DFT results

compound; space group; case; method; remark; highest zone-center phonon frequency [cm⁻¹]
NiSn₄; I4/mmm, #139; -2.4% (001) biaxial strain; GGA-PBEsol; without LO-TO splitting; 190